Calculated properties

[r2SCAN+rVV10] Cl monomer on bare TaC(100): distance to the closest Ta atom at the energetically most favorable site = 2.40 Å, vertical adatom height in the most favourable adsorption site, referenced to the clean surface's outermost atom = 2.45 Å, Bader charge at the preferred adsorption site = -0.66 e, absolute value of the Hirshfeld-projected spin moment on the adatom, most stable site = 0.00 Bohr magnetons